We ran HSE on triclinic CaMn2NbO6 (P1) and found that its Debye characteristic temperature from elastic data is 509.0 K.

When orthorhombic SrPdSn2 (Cmcm) is calculated with HSEsol, the Debye characteristic temperature from elastic data is 227.8 K.

We ran MACE-MPA-0 (machine-learned potential) on trigonal CoNiCu (P3m1) and found that its Debye characteristic temperature from elastic data is 444.8 K.

When tetragonal Cs2MgGeS4 (I-42m) is calculated with BLYP+D3, the Debye characteristic temperature from elastic data is 167.4 K.

We ran rev-vdW-DF2 on tetragonal Pd2CuSn (P4/mmm) and found that its Debye characteristic temperature from elastic data is 275.3 K.

We ran r²SCAN on orthorhombic TiBi2Sb (Cmc2_1) and found that its Debye characteristic temperature from elastic data is 216.1 K.

When monoclinic NbTa4Mo (C2/m) is calculated with r²SCAN, the Debye characteristic temperature from elastic data is 276.9 K.

When Mg3Cd4Se7 (R3m) is calculated with r²SCAN, the Debye characteristic temperature from elastic data is 207.3 K.

When tetragonal ZrIr2Pd (P4/mmm) is calculated with GGA-PBEsol, the Debye characteristic temperature from elastic data is 398.0 K.

When gamma-CsPbI3 (Pnma) is calculated with GGA-PBEsol, the Debye characteristic temperature from elastic data is 101.3 K.

We ran optPBE-vdW on tetragonal Be2Zn3SSe4 (I-4m2) and found that its Debye characteristic temperature from elastic data is 331.8 K.

We ran GGA-PBEsol on rhombohedral KHgN3O6 (R3) and found that its Debye characteristic temperature from elastic data is 173.4 K.

We ran HSE on orthorhombic Ti3MoPb2 (Cmmm) and found that its Debye characteristic temperature from elastic data is 275.4 K.

When BaSrO4 (C2/m) is calculated with PBEsol+D3(BJ), the Debye characteristic temperature from elastic data is 329.7 K.

We ran LDA on orthorhombic LiCN (Pmmn) and found that its Debye characteristic temperature from elastic data is 579.4 K.

When La2Hf2O7 (C2/m) is calculated with r²SCAN, the Debye characteristic temperature from elastic data is 256.7 K.